DFT results

strained cells' levels (r²SCAN, without spin-orbit coupling) run on AgCuInGaTe4 (I-4) finished: holes' deformation potential = 2.4 eV